Q: What does r2SCAN give for Ba3YPtRuO9 (C2/m)?
A: The maximum phonon frequency is 803 cm^-1, the arithmetic mean of the phonon frequencies is 298 cm^-1, the ΘD from the first moment of the phonon DOS is 572 K, the widest phononic band gap is 38 cm^-1, the ZPVE is 55.4 meV per atom and the isochoric specific heat capacity (298 K) is 0.324 J g⁻¹ K⁻¹.

Q: What does r2SCAN give for H5K3Mn (No. 140)?
A: The maximum phonon frequency is 1457 cm^-1, the highest LO phonon frequency at Γ is 1452 cm^-1, the arithmetic mean of the phonon frequencies is 451 cm^-1, the ΘD from the first moment of the phonon DOS is 865 K, the widest phononic band gap is 641 cm^-1 and the ZPVE is 83.9 meV per atom.